Simulation summary

potassium azide in #166; GW (G₀W₀@HSE06); calculated band-gap energy 7.4 eV
CsKTi2O12I2 in C2, +2.4% biaxial strain in the (001) plane; HSE06; calculated band-gap energy 3.7 eV